DFT results

crystal, symmetry, system, method, net spin moment [μB per atom]
KMoPO5Cl, P4/nmm, "(100) surface, 12.9 Å film", PBEsol, 0.1